Simulation summary

compound	space group	theory	result
La2NiBeI	No. 187	r²SCAN+rVV10	I 5p orbital occupancy per atom 5.2; barycentre of the filled part of the I 5p band referenced to the Fermi energy -4.81 eV
Rh2CuZn8	No. 71	r2SCAN	Rh 4d orbital occupancy per atom 8.9; barycentre of the filled part of the Rh 4d band referenced to the Fermi energy -2.45 eV; Cu 3d orbital occupancy per atom 9.8; barycentre of the filled part of the Cu 3d band referenced to the Fermi energy -3.52 eV; Zn 3d orbital occupancy per atom 10; barycentre of the filled part of the Zn 3d band referenced to the Fermi energy -7.59 eV
CuGa5Te8	No. 111	r²SCAN+rVV10	Cu 3d orbital occupancy per atom 9.8; copper 3d band centre (filled states only, valence band top at zero) -2.01 eV; Ga 4s orbital occupancy per atom 1.2; gallium 4s band centre (filled states only, valence band top at zero) -7.37 eV; Ga 4p orbital occupancy per atom 1.9; Te 5s orbital occupancy per atom 1.7
NiPt6Sn	P4/mmm	r2SCAN	Ni 3d orbital occupancy per atom 8.5; barycentre of the filled part of the Ni 3d band referenced to the Fermi energy -2.66 eV; Pt 5d orbital occupancy per atom 9.0; barycentre of the filled part of the Pt 5d band referenced to the Fermi energy -3.43 eV; Sn 5s orbital occupancy per atom 1.4; barycentre of the filled part of the Sn 5s band referenced to the Fermi energy -8.21 eV
BaHo2CoO5	No. 62	r²SCAN+U	O 2p orbital occupancy per atom 5.1; oxygen 2p band centre (filled states only, valence band top at zero) -2.47 eV
CsNaRuCl6	C2	r²SCAN+rVV10	Cs 5p orbital occupancy per atom 6.0; cesium 5p band centre (filled states only, valence band top at zero) -7.28 eV; Ru 4d orbital occupancy per atom 6.2; ruthenium 4d band centre (filled states only, valence band top at zero) -3.44 eV; Cl 3p orbital occupancy per atom 5.5; chlorine 3p band centre (filled states only, valence band top at zero) -2.59 eV
indium(I) selenide	No. 58	r²SCAN+rVV10	In 5s orbital occupancy per atom 1.4; barycentre of the filled part of the In 5s band referenced to the Fermi energy -4.70 eV; In 5p orbital occupancy per atom 1.5; Se 4p orbital occupancy per atom 4.5; barycentre of the filled part of the Se 4p band referenced to the Fermi energy -3.61 eV
Y4MgIr	No. 216	r2SCAN	Y 4d orbital occupancy per atom 2.1; barycentre of the filled part of the Y 4d band referenced to the Fermi energy -1.48 eV; Ir 5d orbital occupancy per atom 8.1; barycentre of the filled part of the Ir 5d band referenced to the Fermi energy -2.78 eV
Ho2(CO3)(OH)4	No. 14	r²SCAN+rVV10	O 2p orbital occupancy per atom 4.9; oxygen 2p band centre (filled states only, valence band top at zero) -2.45 eV
CaY2Ni4In2	C2/m	r2SCAN	Y 4d orbital occupancy per atom 2.1; barycentre of the filled part of the Y 4d band referenced to the Fermi energy -2.09 eV; Ni 3d orbital occupancy per atom 8.9; barycentre of the filled part of the Ni 3d band referenced to the Fermi energy -1.70 eV; In 5s orbital occupancy per atom 1.3; barycentre of the filled part of the In 5s band referenced to the Fermi energy -6.27 eV
RhPd12Pt3	No. 123	r2SCAN	Rh 4d orbital occupancy per atom 8.1; barycentre of the filled part of the Rh 4d band referenced to the Fermi energy -2.45 eV; Pd 4d orbital occupancy per atom 9.2; barycentre of the filled part of the Pd 4d band referenced to the Fermi energy -2.73 eV; Pt 5d orbital occupancy per atom 9.0; barycentre of the filled part of the Pt 5d band referenced to the Fermi energy -2.94 eV
Ta4C2SbAs	No. 187	r2SCAN	Ta 5d orbital occupancy per atom 4.0; barycentre of the filled part of the Ta 5d band referenced to the Fermi energy -4.03 eV; C 2p orbital occupancy per atom 3.3; barycentre of the filled part of the C 2p band referenced to the Fermi energy -5.34 eV; Sb 5s orbital occupancy per atom 1.5; barycentre of the filled part of the Sb 5s band referenced to the Fermi energy -10.64 eV
Ba3LaSe4	Cmmm	r²SCAN+rVV10	Ba 5p orbital occupancy per atom 6.0; barycentre of the filled part of the Ba 5p band referenced to the Fermi energy -14.35 eV; La 5d orbital occupancy per atom 2.0; La 4f orbital occupancy per atom 0.2; barycentre of the filled part of the La 4f band referenced to the Fermi energy -3.08 eV; Se 4p orbital occupancy per atom 5.2
PrCrGe3	No. 194	r2SCAN	Ge 4p orbital occupancy per atom 2.8; barycentre of the filled part of the Ge 4p band referenced to the Fermi energy -3.58 eV
LaIrSi	No. 129	r2SCAN	La 5d orbital occupancy per atom 2.3; lanthanum 5d band centre (filled states only, valence band top at zero) -2.22 eV; La 4f orbital occupancy per atom 0.2; lanthanum 4f band centre (filled states only, valence band top at zero) -2.17 eV; Ir 5d orbital occupancy per atom 8.0; iridium 5d band centre (filled states only, valence band top at zero) -3.74 eV
Mg2AgAu4Zn	P4/mmm	r2SCAN	Ag 4d orbital occupancy per atom 9.9; barycentre of the filled part of the Ag 4d band referenced to the Fermi energy -4.85 eV; Au 5d orbital occupancy per atom 9.8; barycentre of the filled part of the Au 5d band referenced to the Fermi energy -4.88 eV; Zn 3d orbital occupancy per atom 10; barycentre of the filled part of the Zn 3d band referenced to the Fermi energy -7.74 eV
LaRu2As2	No. 139	r2SCAN	La 5d orbital occupancy per atom 2.1; barycentre of the filled part of the La 5d band referenced to the Fermi energy -2.89 eV; La 4f orbital occupancy per atom 0.2; barycentre of the filled part of the La 4f band referenced to the Fermi energy -1.83 eV; Ru 4d orbital occupancy per atom 7.4; barycentre of the filled part of the Ru 4d band referenced to the Fermi energy -2.71 eV
LaYRu2Si4	No. 6	r2SCAN	La 5d orbital occupancy per atom 2.3; barycentre of the filled part of the La 5d band referenced to the Fermi energy -2.69 eV; La 4f orbital occupancy per atom 0.2; barycentre of the filled part of the La 4f band referenced to the Fermi energy -1.90 eV; Y 4d orbital occupancy per atom 2.1; barycentre of the filled part of the Y 4d band referenced to the Fermi energy -2.56 eV
WZ indium arsenide	-	r²SCAN+rVV10	In 5s orbital occupancy per atom 1.0; indium 5s band centre (filled states only, valence band top at zero) -5.92 eV; In 5p orbital occupancy per atom 1.7; As 4s orbital occupancy per atom 1.5; arsenic 4s band centre (filled states only, valence band top at zero) -10.69 eV; As 4p orbital occupancy per atom 3.8
Sr2CeUO6	P21/c	r²SCAN+U	U 5f orbital occupancy per atom 2.6; uranium 5f band centre (filled states only, valence band top at zero) -3.13 eV; O 2p orbital occupancy per atom 4.9; oxygen 2p band centre (filled states only, valence band top at zero) -4.37 eV
FeRhGe	No. 129	r2SCAN	Fe 3d orbital occupancy per atom 6.7; barycentre of the filled part of the Fe 3d band referenced to the Fermi energy -3.16 eV; Rh 4d orbital occupancy per atom 8.4; barycentre of the filled part of the Rh 4d band referenced to the Fermi energy -2.92 eV; Ge 4s orbital occupancy per atom 1.4; barycentre of the filled part of the Ge 4s band referenced to the Fermi energy -10.02 eV
Ag2P3	No. 12	r2SCAN	Ag 4d orbital occupancy per atom 9.8; silver 4d band centre (filled states only, valence band top at zero) -4.45 eV; P 3p orbital occupancy per atom 3.6; phosphorus 3p band centre (filled states only, valence band top at zero) -4.26 eV
CePt3Be2	No. 191	r2SCAN	Ce 5d orbital occupancy per atom 2.0; barycentre of the filled part of the Ce 5d band referenced to the Fermi energy -3.37 eV; Ce 4f orbital occupancy per atom 1.2; barycentre of the filled part of the Ce 4f band referenced to the Fermi energy -0.46 eV; Pt 5d orbital occupancy per atom 8.8; barycentre of the filled part of the Pt 5d band referenced to the Fermi energy -4.06 eV
Cu2CoO4	No. 227	r²SCAN+U	Cu 3d orbital occupancy per atom 9.0; barycentre of the filled part of the Cu 3d band referenced to the Fermi energy -5.21 eV; Co 3d orbital occupancy per atom 7.1; barycentre of the filled part of the Co 3d band referenced to the Fermi energy -3.13 eV; O 2p orbital occupancy per atom 5.1; barycentre of the filled part of the O 2p band referenced to the Fermi energy -3.83 eV